Simulation summary

Ti6CN2(001) [P4_2/mnm] (film 4.6 angstroms in thickness) was studied in r²SCAN+D3(BJ)-ATM, where its E_surf equals 3.10 J m-2. Within DFT (r2SCAN), RuTi3(110) [P4/mmm] (film 6.4 angstroms in thickness) is found to have an E_surf of 2.11 J m-2. Within DFT (r2SCAN), GaAg2Ca(100) [Pnma] (film 3.9 angstroms in thickness) is found to have an E_surf of 0.92 J m-2. Ag2B2SSe3(100) [C2] (film 4.5 angstroms in thickness) was studied in vdW-DF-cx (remark: doubtful: it includes the strain energy of another functional's geometry), where its E_surf equals 0.89 J m-2. Pt2RhMg3(10-10) [P-3m1] (film 11.4 angstroms in thickness) was studied in optB88-vdW (remark: doubtful: it includes the strain energy of another functional's geometry), where its E_surf equals 1.81 J m-2. Within DFT (r2SCAN), ScLuLa2O6(11-20) [P-6m2] (film 5.6 angstroms in thickness) is found to have an E_surf of 1.13 J m-2. Within PET-OMAD-S (machine-learned potential), Au2Ti2C(10-11) [R-3m] (film 10.5 angstroms in thickness) is found to have an E_surf of 1.73 J m-2. Mo3Ta2(110) [P4/mmm] (film 9.0 angstroms in thickness) was studied in DFT (r2SCAN), where its E_surf equals 2.93 J m-2. Ir2ZrSi(001) [Cmcm] (film 6.9 angstroms in thickness) was studied in DFT (PBEsol), where its E_surf equals 3.12 J m-2. Ga3NP2(010) [Imm2] (film 21.9 angstroms in thickness) was studied in PBEsol+D3(BJ) (remark: doubtful: it includes the strain energy of another functional's geometry), where its E_surf equals 1.22 J m-2. Within DFT (r2SCAN), the (010) surface of MgHg2Te3 [Cc] (20.6 Å film) is found to have an E_surf of 0.26 J m-2. Within BEEF-vdW, BiSnCuCo(11-20) [P3m1] (film 6.1 angstroms in thickness) (remark: doubtful: it includes the strain energy of another functional's geometry) is found to have an E_surf of 0.91 J m-2. Within hybrid DFT (HSE06), OsCsNO3(010) [Pnma] (film 10.9 angstroms in thickness) is found to have an E_surf of 0.10 J m-2. Within MACE-MPA-0 (machine-learned potential), IrLi2Si3(10-10) [P6_3/mmc] (film 8.6 angstroms in thickness) is found to have an E_surf of 0.71 J m-2. Within SevenNet-0 (machine-learned potential), TaTlF6(11-20) [R-3m] (film 7.8 angstroms in thickness) is found to have an E_surf of 0.09 J m-2. The (110) surface of PtNi4 [I4/m] (8.0 Å film) was studied in DFT (r2SCAN), where its E_surf equals 2.47 J m-2. Within hybrid DFT (HSE06), AlIn2AsSb2(100) [I-4m2] (film 8.8 angstroms in thickness) is found to have an E_surf of 0.50 J m-2. scheelite-type TcKO4(001) (film 9.4 angstroms in thickness) was studied in DFT (LDA) (remark: doubtful: it includes the strain energy of another functional's geometry), where its E_surf equals 0.30 J m-2. Within PET-MAD-S 1.6 (machine-learned potential), SnPd2Ca(010) [Pmmn] (film 10.2 angstroms in thickness) is found to have an E_surf of 1.20 J m-2. WNbHf2C4(010) [C2/m] (film 6.3 angstroms in thickness) was studied in MACE-MPA-0 (machine-learned potential), where its E_surf equals 2.63 J m-2. The (100) surface of Ag5Cu3 [C2/m] (13.5 Å film) was studied in MEAM (force field), where its E_surf equals 0.97 J m-2. CsCNSe(010) [Pnma] (film 15.9 angstroms in thickness) was studied in hybrid DFT (HSE06), where its E_surf equals 0.07 J m-2. Within DFT (PBEsol), Fe5Ta4Sc(110) [P4/mmm] (film 8.6 angstroms in thickness) is found to have an E_surf of 2.46 J m-2. Sn2Ta(0001) [P6_222] (film 12.3 angstroms in thickness) was studied in optPBE-vdW (remark: doubtful: it includes the strain energy of another functional's geometry), where its E_surf equals 1.23 J m-2.